Calculated properties

transition-state theory on RPBE predicts that a single Mo adatom at an A step (with a square microfacet) of fcc Co(111) (remark: the same calculation in r2SCAN+rVV10 missed its lab check on barriers; the adatom is metastable, as it's lower once it enters or rearranges the surface; functionals disagree on its spin) has a downhill hop rate across the step edge, per path, 25 °C of 0.16 s⁻¹, a downhill hop rate across the step edge, per path, 100 °C of 80 s⁻¹, a downhill hop rate across the step edge, per path, 250 °C of 98000 s⁻¹ and a downhill hop rate across the step edge, per path, 400 °C of 5.1e+06 s⁻¹.
transition-state theory on RPBE with PBEsol's prefactor gives a single Co adatom at a close-packed step on the Pd(100) surface (remark: the same calculation in r2SCAN+rVV10 missed its lab check on barriers; the slab's magnetism may be an artefact) a downhill hop rate across the step edge, per path, 25 °C of 1.7e-06 s⁻¹, a downhill hop rate across the step edge, per path, 100 °C of 0.0083 s⁻¹, a downhill hop rate across the step edge, per path, 250 °C of 140 s⁻¹ and a downhill hop rate across the step edge, per path, 400 °C of 29000 s⁻¹.